Simulation summary

La2ZnGe3 (space group Pmm2) / r2SCAN / wavelength (dip in reflectance): 480 nm / reflectance (dip in reflectance): 43 %
tetragonal YbPdAuSi2 (space group I-4m2, no. 119) / r2SCAN / wavelength (dip in reflectance): 420 nm / reflectance (dip in reflectance): 36 %
orthorhombic Mn3C (space group Pnma, no. 62) / r2SCAN / states at the Fermi level: 0.54 per eV per atom
monoclinic Cu2Ga2SeS3 (space group C2, no. 5) / r2SCAN / shear modulus: 37.4 GPa / Young's modulus: 97.3 GPa / Poisson ratio: 0.30 / density: 4.74 g/cm³ / hydrostatic bulk modulus: 81.4 GPa / universal anisotropy index: 0.81